{"compound": "Ba-doped m-Hf₀.₅Zr₀.₅O₂ (P21/c), 3.12 cat% Ba, with 1.56% compensating O vacancies", "system": "clamped to the polar phase's (111) plane at +1% biaxial strain, in its own lowest orientation, one quasi-random Zr16Hf15BaO63 cell", "method": "DFT-r2SCAN", "remark": "not checked against measurements", "relative energy with respect to the ferroelectric Pca2_1 film [meV per formula unit]": 24.0}
{"compound": "monoclinic (P21/c) Hf0.5Zr0.5O2 with Sr on 3.12% of the cation sites and compensating vacancies on 1.56% of the O sites", "system": "clamped to the polar phase's (001) plane at +1% biaxial strain, in its own lowest orientation, one quasi-random Zr16Hf15SrO63 cell", "method": "r2SCAN+rVV10", "remark": "not checked against measurements", "relative energy with respect to the ferroelectric Pca2_1 film [meV per formula unit]": -24.8}